DFT results

[PBEsol+DMFT] hexagonal molybdenum digermanide in P6_222: highest long-lived on-site d-electron moment in the paramagnetic (PM) phase = 0.086 μ_B, maximum instantaneous local moment of a d shell = 1.727 μ_B, quasiparticle mass enhancement factor m*/mb = 1.071